Relaxed structures from a DFT study of an As dangling bond (backed by one As, one Ga and one In) near the interface of Al2O3 on As-terminated In0.5Ga0.5As(001)

They can include metastable forms and reference structures, such as a clean host or a free molecule. Learned potentials proposed many of the starting structures, and made any amorphous part.

A reaction's end (Al58As56Ga24H5In24O81S, net moment 1 μB), relaxed in r2SCAN under constraints:
249
Lattice="11.849 0 0 0 11.7451 0 -0.5169 -0.4714 31.2563" pbc="T T T"
H 0.315 0.168 0.05
As 4.069 4.708 0.194
As 1.382 1.227 0.301
As 7.875 2.093 0.256
As 7.927 7.625 0.265
As 10.539 4.832 0.388
H 5.173 5.728 0.435
As 0.548 6.518 0.48
As 3.396 9.347 0.602
As 9.257 9.632 0.709
In 5.677 8.629 1.576
Ga 8.342 0.007 1.748
In 11.619 2.867 1.722
In 5.651 2.951 1.682
Ga 2.724 11.43 1.701
Ga 2.51 5.716 1.863
Ga 8.881 5.9 1.875
In 11.442 8.627 1.862
As 4.103 1.297 3.078
As 9.983 1.312 3.12
As 7.305 4.384 3.152
As 4.074 7.149 3.198
As 1.271 10.109 3.239
As 7.152 10.113 3.229
As 1.376 4.135 3.347
As 10.039 7.213 3.546
Ga 8.62 2.808 4.599
Ga 2.787 2.699 4.709
In 5.637 5.705 4.715
Ga 2.703 8.631 4.651
In 5.612 11.628 4.707
In 11.533 11.587 4.689
In 11.655 5.633 4.828
Ga 8.583 8.711 4.784
As 1.355 1.271 6.145
As 7.282 1.335 6.114
As 4.032 10.119 6.15
As 4.108 4.181 6.189
As 9.96 4.196 6.184
As 1.39 7.187 6.188
As 7.211 7.207 6.188
As 9.975 10.15 6.213
Ga 8.625 -0.115 7.63
In 11.617 2.754 7.626
Ga 2.736 5.69 7.617
Ga 8.608 5.727 7.619
In 11.603 8.645 7.646
Ga 2.696 11.562 7.646
In 5.713 2.752 7.671
In 5.641 8.686 7.663
As 4.091 1.275 9.111
As 10.014 1.302 9.093
As 1.357 4.25 9.081
As 7.277 4.268 9.119
As 4.075 7.151 9.09
As 9.984 7.176 9.098
As 1.353 10.105 9.126
As 7.274 10.159 9.098
Ga 2.734 2.784 10.539
Ga 8.678 2.797 10.536
In 5.707 -0.152 10.625
In 11.609 -0.153 10.58
In 5.654 5.718 10.599
In 11.576 5.686 10.56
Ga 2.718 8.595 10.562
Ga 8.637 8.685 10.568
As 1.35 1.363 12.004
As 7.327 1.386 12.031
As 1.319 7.145 12.02
As 7.261 7.205 12.023
As 4.136 10.023 12.004
As 4.082 4.213 12.068
As 10.036 4.182 12.059
As 10.029 10.136 12.053
Ga 2.758 -0.177 13.315
Ga 8.623 5.69 13.411
Ga 8.725 -0.039 13.49
Ga 2.637 5.647 13.493
In 11.622 8.638 13.522
In -0.196 2.773 13.616
In 5.762 2.824 13.571
In 5.713 8.623 13.616
As 4.112 1.222 14.795
As 1.394 10.232 14.826
As 3.973 7.088 14.943
As 9.937 7.118 14.876
As 7.382 10.256 14.897
As 10.102 1.315 15.149
As 7.295 4.399 15.063
As 1.365 4.226 15.151
Ga 2.824 8.842 16.279
Ga 8.753 8.76 16.314
In 5.602 -0.216 16.385
Ga 2.764 2.498 16.421
Ga 8.683 2.909 16.47
In 11.505 5.77 16.481
In -0.112 -0.249 16.635
In 5.497 5.7 16.585
As 0.729 7.957 17.504
As 6.561 7.955 17.504
H 8.416 0.3 17.726
As 4.561 3.484 17.749
As 2.111 0.555 17.792
As 7.314 1.342 17.772
As 10.612 9.442 17.927
As 4.644 9.58 17.867
As 9.989 4.488 18.237
H 1.047 7.66 18.955
Al 3.028 3.955 19.439
O 9.638 -0.233 19.726
O 1.429 4.672 19.737
Al -0.145 3.755 19.849
O 6.901 5.898 19.808
Al 6.943 7.852 19.893
O 0.026 1.971 19.963
Al 8.654 5.71 19.962
Al 1.597 1.063 20.09
Al 7.501 1.748 20.197
O 6.973 9.63 20.151
O 4.567 0.373 20.289
O 8.796 7.488 20.384
Al 10.437 1.052 20.498
O 9.17 2.337 20.513
O 3.849 5.169 20.547
Al 8.37 10.674 20.505
O 2.77 2.5 20.646
Al 5.669 10.84 20.609
Al 4.534 1.983 20.748
O 6.137 2.808 20.697
Al 5.503 5.756 20.868
O 7.168 0.171 20.956
Al 2.157 5.85 21.03
O 5.485 7.526 21.067
O 1.171 -0.103 21.298
O 2.666 7.529 21.383
O 11.165 3.896 21.565
O 8.769 4.963 21.59
O 0.418 6.405 21.582
Al 9.88 8.252 21.639
O -0.276 8.911 21.838
O 9.157 9.872 21.869
Al 9.38 3.332 22.005
Al 4.173 8.337 21.982
O 4.779 10.051 21.991
O 10.532 0.726 22.271
Al 6.222 3.342 22.45
O 6.276 5.143 22.393
Al 1.114 7.869 22.368
Al 0.676 10.422 22.39
O 4.449 2.675 22.482
O 2.008 4.761 22.483
O 7.838 2.563 22.636
Al 0.208 5.002 22.613
Al 2.735 3.196 22.742
Al 7.969 5.907 22.91
O 9.332 7.17 22.969
O 1.976 9.409 23.005
Al 9.765 10.836 23.226
O 1.26 2.413 23.313
Al 11.438 1.802 23.36
Al 4.854 10.992 23.554
O 5.945 0.764 23.727
O 10.148 2.993 23.659
O 4.145 7.731 23.684
O 11.435 10.736 23.84
O 8.522 0.037 24.017
Al 7.528 1.495 24.015
O 3.586 0.534 24.077
O 1.273 7.306 24.065
O 7.138 7.069 24.204
O 6.161 3.167 24.299
O -0.374 5.175 24.304
Al 4.683 1.956 24.403
O 8.363 4.86 24.376
O 6.191 10.023 24.35
Al 2.632 8.585 24.525
O 9.086 9.452 24.513
O 3.262 3.306 24.594
Al 8.852 7.731 24.601
Al 5.44 7.203 24.75
O 3.825 9.985 24.808
Al 10.003 4.272 24.896
O -0.012 1.374 25.04
Al 7.759 10.47 24.974
Al 6.726 4.642 25.094
Al 1.536 2.383 25.205
O 5.165 5.498 25.23
Al 0.867 6.08 25.293
Al -0.13 -0.323 25.468
Al 3.064 -0.28 25.62
O 7.947 1.661 25.819
Al 3.658 4.633 25.762
O 1.429 10.734 25.849
O 2.528 5.908 25.904
O 9.617 6.997 25.94
Al 5.357 9.862 25.967
O 4.99 1.971 26.231
O 1.01 3.704 26.214
O 2.503 1.312 26.258
O 5.368 8.102 26.282
O 2.316 8.437 26.278
O 9.903 3.435 26.448
O 10.364 0.01 26.578
O 7.118 10.281 26.596
Al 9.577 1.621 26.653
Al 6.601 2.335 26.749
O 6.847 4.099 26.739
O 0.367 6.703 26.888
O 4.432 11.115 26.857
O 11.257 9.271 27.126
Al 10.673 7.578 27.188
Al 1.224 9.575 27.262
O 3.584 3.889 27.406
Al 2.215 6.996 27.432
Al 3.558 2.079 27.473
Al 1.126 3.688 27.951
Al 5.266 7.626 28.013
O 3.884 6.541 28.227
Al 10.706 10.709 28.185
Al 9.722 3.727 28.287
Al 6.783 4.834 28.34
Al 7.697 10.065 28.272
O 0.61 11.203 28.26
O 9.394 1.971 28.411
O 6.914 2.069 28.431
O 6.633 6.569 28.363
O 8.361 8.497 28.399
O 1.914 2.186 28.569
O 1.862 8.475 28.607
Al 4.79 11.259 28.613
O -0.464 4.12 28.68
O 1.725 5.308 28.68
O 10.346 6.737 28.743
O 9.021 11.183 28.682
O 8.486 4.914 28.757
O 4.77 9.158 28.765
O 4.467 1.376 28.859
Al 3.653 4.906 28.945
Al 8.458 6.87 29.03
O 6.545 11.226 29.014
Al 1.673 0.501 29.223
Al 8.011 0.841 29.201
O 5.435 4.128 29.232
O 3.064 11.058 29.215
Al -0.06 5.767 29.294
Al 3.14 9.285 29.555
Al 5.67 2.378 29.689
H 0.401 9.192 30.164
S 10.954 9.555 30.196

A reaction's end (Al58As56Ga24H5In24O81S, net moment 1 μB), relaxed in r2SCAN:
249
Lattice="11.849 0 0 0 11.7451 0 -0.5169 -0.4714 31.2563" pbc="T T T"
H 0.155 0.327 0.239
As 7.934 2.182 0.213
As 4.107 4.713 0.198
As 7.954 7.453 0.217
As 1.374 1.211 0.348
As 10.642 4.858 0.397
H 5.248 5.708 0.379
As 0.621 6.571 0.513
As 9.571 9.814 0.539
As 3.492 9.349 0.617
In 5.845 8.656 1.495
Ga 8.658 0.137 1.673
In 5.715 2.935 1.666
Ga 2.773 11.407 1.724
In 11.732 2.961 1.793
Ga 8.898 5.847 1.834
Ga 2.614 5.79 1.873
In 11.472 8.607 1.992
As 4.157 1.3 3.066
As 7.355 10.182 3.089
As 10.109 1.436 3.202
As 7.351 4.365 3.167
As 4.203 7.22 3.175
As 1.341 10.11 3.282
As 1.502 4.215 3.38
As 10.022 7.166 3.551
In 5.76 11.623 4.609
Ga 2.875 2.721 4.72
Ga 8.688 2.863 4.656
In 5.708 5.738 4.709
Ga 2.819 8.659 4.663
In 11.62 11.627 4.713
In 11.726 5.676 4.843
Ga 8.635 8.757 4.754
As 7.344 1.346 6.109
As 4.157 10.17 6.12
As 1.438 1.308 6.162
As 4.187 4.213 6.194
As 10.035 4.249 6.219
As 1.473 7.226 6.189
As 7.279 7.246 6.181
As 10.042 10.172 6.202
Ga 8.687 -0.099 7.626
In 11.682 2.778 7.641
Ga 2.798 5.712 7.619
Ga 8.675 5.779 7.631
In 11.672 8.677 7.643
Ga 2.795 11.592 7.632
In 5.783 2.769 7.668
In 5.708 8.711 7.662
As 4.159 1.306 9.12
As 10.069 1.321 9.094
As 1.418 4.278 9.089
As 7.34 4.297 9.114
As 4.134 7.179 9.088
As 10.05 7.219 9.109
As 1.431 10.139 9.112
As 7.336 10.181 9.103
Ga 2.788 2.807 10.545
Ga 8.73 2.82 10.536
In 5.764 -0.133 10.628
In 11.67 -0.136 10.571
In 5.706 5.736 10.595
In 11.627 5.708 10.564
Ga 2.772 8.619 10.559
Ga 8.695 8.715 10.578
As 1.395 1.386 12.005
As 7.374 1.41 12.036
As 1.367 7.171 12.02
As 7.309 7.227 12.022
As 4.185 10.046 12.006
As 4.128 4.24 12.072
As 10.08 4.207 12.063
As 10.084 10.165 12.059
Ga 2.796 -0.16 13.314
Ga 8.659 5.71 13.416
Ga 8.768 -0.017 13.494
Ga 2.674 5.669 13.494
In -0.186 8.653 13.526
In -0.162 2.788 13.617
In 5.798 2.841 13.572
In 5.754 8.636 13.614
As 4.141 1.241 14.798
As 1.43 10.25 14.828
As 4.008 7.109 14.945
As 9.971 7.137 14.883
As 7.42 10.271 14.897
As 7.321 4.418 15.066
As 10.132 1.337 15.156
As 1.393 4.245 15.152
Ga 8.787 8.78 16.324
Ga 2.851 8.855 16.282
In 5.63 -0.205 16.376
Ga 2.784 2.514 16.419
Ga 8.702 2.927 16.473
In 11.528 5.779 16.491
In -0.087 -0.237 16.63
In 5.518 5.712 16.59
As 0.759 7.967 17.508
As 6.585 7.969 17.507
H 8.428 0.32 17.735
As 2.125 0.576 17.798
As 7.322 1.359 17.767
As 4.563 3.5 17.764
As 10.646 9.457 17.939
As 4.671 9.598 17.869
As 9.981 4.498 18.234
H 1.086 7.679 18.96
Al 3 3.948 19.436
O 9.602 -0.26 19.738
O 1.397 4.659 19.734
Al -0.174 3.736 19.847
O 6.871 5.889 19.811
Al 6.915 7.84 19.9
O -0.008 1.949 19.964
Al 8.627 5.702 19.959
Al 1.569 1.05 20.093
Al 7.466 1.739 20.194
O 6.937 9.612 20.18
O 4.517 0.36 20.304
O 8.769 7.477 20.389
Al 10.402 1.029 20.501
O 9.139 2.319 20.513
Al 8.327 10.662 20.522
O 3.812 5.162 20.551
Al 5.621 10.822 20.607
O 2.734 2.498 20.66
O 6.1 2.797 20.698
Al 4.498 1.972 20.751
O 7.122 0.163 20.947
Al 5.469 5.743 20.866
Al 2.119 5.843 21.027
O 5.448 7.511 21.07
O 1.139 -0.122 21.298
O 2.625 7.523 21.387
O 11.131 3.877 21.562
O 8.735 4.95 21.586
O 0.376 6.396 21.576
Al 9.842 8.239 21.648
O -0.317 8.898 21.846
O 9.116 9.857 21.884
Al 9.341 3.317 22.001
Al 4.137 8.32 21.987
O 4.731 10.036 21.998
O 10.498 0.704 22.275
O 6.24 5.127 22.393
Al 1.074 7.854 22.376
Al 0.635 10.408 22.392
O 4.413 2.662 22.487
Al 6.184 3.326 22.451
O 1.968 4.755 22.48
O 7.798 2.543 22.632
Al 0.168 4.993 22.605
Al 2.695 3.186 22.719
Al 7.93 5.892 22.905
O 9.287 7.158 22.977
O 1.922 9.393 23.029
Al 9.723 10.815 23.242
Al 11.403 1.797 23.348
O 1.224 2.404 23.299
Al 4.797 10.977 23.562
O 5.892 0.749 23.727
O 10.106 2.975 23.652
O 4.101 7.717 23.688
O 11.398 10.719 23.851
O 8.47 0.012 24.022
Al 7.479 1.473 24.008
O 3.533 0.518 24.09
O 1.24 7.27 24.065
O 7.089 7.047 24.208
O 6.123 3.149 24.3
O 11.429 5.16 24.292
Al 4.633 1.945 24.402
O 8.324 4.843 24.365
O 6.132 10.015 24.366
Al 2.584 8.555 24.541
O 9.038 9.433 24.53
O 3.215 3.297 24.589
Al 8.8 7.711 24.61
Al 5.39 7.18 24.753
O 3.761 9.969 24.827
Al 9.961 4.257 24.884
O -0.045 1.377 25.03
Al 7.705 10.447 24.988
Al 6.687 4.633 25.085
Al 1.506 2.387 25.191
O 5.12 5.475 25.231
Al 0.837 6.033 25.292
Al -0.163 -0.313 25.457
Al 3.012 -0.291 25.641
O 7.898 1.643 25.81
Al 3.614 4.613 25.771
O 2.501 5.903 25.912
O 1.365 10.746 25.932
O 9.548 6.972 25.956
Al 5.296 9.845 25.979
O 4.934 1.976 26.232
O 0.972 3.717 26.195
O 2.453 1.311 26.259
O 5.302 8.084 26.278
O 2.243 8.43 26.296
O 9.864 3.42 26.433
O 10.326 0.004 26.562
Al 9.523 1.616 26.64
O 7.067 10.231 26.613
Al 6.551 2.331 26.733
O 6.818 4.089 26.728
O 0.32 6.68 26.865
O 4.393 11.121 26.86
Al 10.629 7.524 27.191
O 11.175 9.235 27.18
Al 1.147 9.544 27.302
O 3.505 3.869 27.418
Al 2.153 6.976 27.446
Al 3.507 2.059 27.488
Al 1.092 3.683 27.94
Al 5.209 7.609 28.008
Al 10.603 10.713 28.14
O 3.832 6.529 28.235
Al 9.686 3.714 28.273
Al 6.747 4.836 28.325
O 6.603 6.572 28.318
Al 7.625 10.041 28.298
O 6.855 2.039 28.406
O 9.348 1.959 28.395
O 0.481 11.147 28.376
O 8.353 8.501 28.486
O 1.842 2.155 28.569
O 1.783 8.449 28.635
Al 4.732 11.249 28.622
O 11.349 4.098 28.671
O 8.449 4.89 28.747
O 1.675 5.298 28.688
O 4.706 9.147 28.745
O 8.949 11.183 28.652
O 10.314 6.701 28.755
O 4.415 1.366 28.882
Al 3.611 4.895 28.955
O 6.482 11.205 29.038
Al 8.415 6.839 29.058
Al 1.594 0.481 29.241
Al 7.957 0.844 29.194
O 5.394 4.119 29.191
O 2.984 11.041 29.184
Al -0.107 5.727 29.35
Al 3.077 9.267 29.555
Al 5.638 2.383 29.683
S 10.738 9.359 30.186
H -0.024 9.811 30.841

A reaction's end (Al58As56Ga24H5In24O81S, net moment 1 μB), relaxed in r2SCAN:
249
Lattice="11.849 0 0 0 11.7451 0 -0.5169 -0.4714 31.2563" pbc="T T T"
As 4.097 4.664 0.187
As 1.684 1.398 0.329
As 7.884 2.01 0.264
As 7.906 7.532 0.271
As 10.562 4.777 0.378
H 5.188 5.703 0.424
As 0.6 6.433 0.46
As 3.42 9.303 0.621
As 9.31 9.498 0.652
In 5.691 8.595 1.606
In 11.661 2.775 1.668
In 5.669 2.906 1.679
Ga 2.758 11.41 1.68
Ga 8.355 11.622 1.735
In 11.577 8.572 1.769
Ga 2.548 5.64 1.877
Ga 8.919 5.854 1.88
As 10 1.244 3.078
As 4.129 1.269 3.096
As 7.331 4.345 3.141
As 4.09 7.1 3.204
As 1.3 10.092 3.224
As 1.366 4.081 3.34
As 7.139 10.081 3.263
As 10.09 7.238 3.486
Ga 8.651 2.764 4.57
Ga 2.724 8.603 4.643
Ga 2.804 2.675 4.706
In 5.668 5.666 4.715
In 5.631 11.612 4.731
In 11.55 11.554 4.676
In 11.664 5.629 4.797
Ga 8.61 8.685 4.768
As 1.372 1.239 6.137
As 7.316 1.315 6.115
As 4.048 10.091 6.149
As 4.126 4.154 6.187
As 9.981 4.173 6.153
As 1.407 7.16 6.179
As 7.242 7.178 6.175
As 9.996 10.122 6.208
In 11.637 2.736 7.606
Ga 2.755 5.668 7.61
Ga 8.631 5.696 7.606
In 11.624 8.619 7.641
Ga 2.711 11.534 7.642
Ga 8.652 11.605 7.628
In 5.736 2.727 7.666
In 5.667 8.659 7.651
As 4.109 1.251 9.105
As 10.037 1.288 9.085
As 1.374 4.228 9.072
As 7.297 4.248 9.114
As 4.095 7.132 9.082
As 10.002 7.15 9.09
As 1.368 10.082 9.125
As 7.294 10.136 9.091
Ga 2.752 2.764 10.531
Ga 8.697 2.778 10.531
In 5.672 5.699 10.593
In 11.595 5.664 10.556
Ga 2.738 8.576 10.558
Ga 8.656 8.663 10.56
In 5.725 11.571 10.619
In 11.627 11.576 10.574
As 1.367 1.348 12
As 7.342 1.368 12.027
As 1.337 7.127 12.016
As 7.277 7.189 12.018
As 4.152 10.007 12.003
As 10.044 10.12 12.046
As 4.097 4.197 12.063
As 10.052 4.165 12.057
Ga 2.774 -0.191 13.313
Ga 8.639 5.677 13.408
Ga 8.741 -0.054 13.486
Ga 2.653 5.631 13.492
In -0.21 8.625 13.515
In -0.18 2.758 13.613
In 5.777 2.809 13.566
In 5.729 8.607 13.613
As 4.124 1.213 14.795
As 1.407 10.221 14.824
As 3.988 7.075 14.943
As 9.951 7.107 14.872
As 7.396 10.243 14.894
As 10.115 1.303 15.148
As 7.306 4.389 15.059
As 1.377 4.213 15.151
Ga 8.767 8.749 16.313
Ga 2.837 8.831 16.276
In 5.615 -0.228 16.38
Ga 2.775 2.485 16.424
Ga 8.695 2.901 16.465
In 11.517 5.761 16.48
In 5.514 5.691 16.588
In -0.099 11.486 16.634
As 0.742 7.948 17.504
As 6.574 7.949 17.509
H 8.424 0.296 17.726
As 2.12 0.547 17.799
As 7.321 1.338 17.767
As 4.564 3.48 17.759
As 10.625 9.432 17.927
As 4.654 9.572 17.865
As 9.992 4.494 18.242
H 1.06 7.65 18.956
Al 3.031 3.97 19.442
O 9.643 -0.227 19.722
O 1.432 4.685 19.743
O 6.905 5.904 19.82
Al -0.141 3.765 19.854
Al 6.945 7.857 19.901
O 0.032 1.98 19.962
Al 8.658 5.718 19.971
Al 1.603 1.071 20.094
Al 7.507 1.754 20.189
O 6.976 9.637 20.152
O 4.573 0.384 20.286
O 8.798 7.495 20.4
Al 10.44 1.061 20.49
O 9.174 2.347 20.51
Al 8.374 10.681 20.502
O 3.852 5.179 20.555
Al 5.671 10.848 20.607
Al 4.543 1.997 20.736
O 2.774 2.513 20.652
O 6.149 2.819 20.694
Al 5.506 5.766 20.88
O 7.173 0.179 20.951
Al 2.156 5.861 21.038
O 5.485 7.535 21.076
O 1.176 -0.092 21.305
O 2.662 7.538 21.391
O 11.174 3.9 21.573
O 8.778 4.973 21.6
O 0.416 6.414 21.598
Al 9.882 8.261 21.653
O -0.275 8.922 21.849
O 9.159 9.884 21.869
Al 9.384 3.337 22.005
Al 4.169 8.345 21.99
O 4.776 10.059 21.986
O 10.533 0.739 22.263
Al 6.23 3.348 22.448
O 6.284 5.15 22.403
Al 1.112 7.878 22.382
Al 0.683 10.431 22.396
O 4.46 2.683 22.477
O 2.013 4.775 22.491
O 7.846 2.57 22.638
Al 0.212 5.01 22.627
Al 2.745 3.206 22.725
Al 7.979 5.917 22.922
O 9.342 7.178 22.987
O 1.979 9.415 23.011
Al 9.773 10.855 23.219
Al 11.451 1.816 23.343
O 1.271 2.425 23.296
Al 4.854 10.998 23.548
O 5.949 0.767 23.725
O 10.154 2.998 23.659
O 4.14 7.734 23.691
O 11.438 10.759 23.841
O 8.526 0.048 24.015
Al 7.528 1.504 24.017
O 3.588 0.536 24.07
O 1.258 7.327 24.088
O 7.144 7.078 24.214
O 6.17 3.167 24.298
O -0.379 5.189 24.318
O 6.189 10.023 24.338
Al 4.686 1.959 24.398
O 8.37 4.87 24.391
Al 2.622 8.599 24.544
O 9.097 9.465 24.508
O 3.268 3.314 24.588
Al 8.86 7.744 24.619
Al 5.441 7.206 24.749
O 3.829 9.987 24.806
Al 10.007 4.266 24.898
O 0.003 1.399 25.023
Al 7.759 10.472 24.952
Al 6.725 4.644 25.095
Al 1.552 2.398 25.19
O 5.164 5.501 25.227
Al 0.85 6.102 25.32
Al -0.106 -0.287 25.461
Al 3.062 -0.282 25.614
O 7.951 1.659 25.824
Al 3.648 4.648 25.757
O 1.427 10.706 25.812
O 2.518 5.924 25.918
O 9.619 7.054 25.984
Al 5.357 9.861 25.958
O 2.505 1.311 26.243
O 4.997 1.964 26.223
O 1.023 3.717 26.203
O 5.368 8.104 26.282
O 2.318 8.449 26.305
O 9.906 3.437 26.453
O 10.412 0.048 26.601
O 7.13 10.264 26.577
Al 9.579 1.633 26.655
O 6.848 4.094 26.737
Al 6.602 2.331 26.754
O 0.349 6.728 26.923
O 4.431 11.107 26.857
Al 10.656 7.617 27.257
O 11.249 9.298 27.336
Al 1.236 9.599 27.299
O 3.602 3.894 27.394
Al 3.566 2.081 27.46
Al 2.217 7.011 27.457
Al 1.139 3.694 27.939
Al 5.267 7.626 28.014
O 3.891 6.541 28.236
Al 7.722 10.057 28.239
Al 10.774 10.84 28.249
O 0.713 11.247 28.191
Al 9.732 3.723 28.299
Al 6.788 4.831 28.335
O 9.403 1.966 28.417
O 6.921 2.068 28.436
O 6.639 6.568 28.352
O 8.384 8.488 28.423
O 1.936 2.201 28.549
O 1.856 8.479 28.639
Al 4.801 11.237 28.613
O -0.454 4.137 28.66
O 8.498 4.921 28.743
O 1.741 5.311 28.672
O 9.037 11.174 28.67
O 4.474 1.367 28.844
O 10.359 6.783 28.823
O 4.777 9.151 28.773
Al 3.664 4.899 28.941
Al 8.447 6.85 29.047
O 6.565 11.211 28.988
Al 1.735 0.517 29.241
Al 8.008 0.826 29.195
O 5.447 4.122 29.23
Al -0.036 5.776 29.28
O 3.099 11.044 29.252
Al 3.145 9.271 29.583
Al 5.667 2.367 29.693
H 9.064 9.233 30.45
S 11.331 10.43 30.565
H 10.353 11.102 31.196
